{"formula": "SiH3Cl adsorbed on Si-terminated Mo3Si(110) precovered with 5.9 I per nm²", "case": "1.35 nm² cell", "xc": "rev-vdW-DF2", "Si-H bond length within the adsorbate [Å]": 1.49, "Si-Cl bond length within the adsorbate [Å]": 2.07}
{"formula": "SiH3Cl on N(CH3)2-covered, Si-terminated NbSi2(10-12) (N(CH3)2 coverage 3.9 nm⁻²)", "case": "1.53 nm² cell", "xc": "rev-vdW-DF2", "remark": "an adsorbed state may be short-lived", "Si-H bond length within the adsorbate [Å]": 1.49, "Si-Cl bond length within the adsorbate [Å]": 2.08}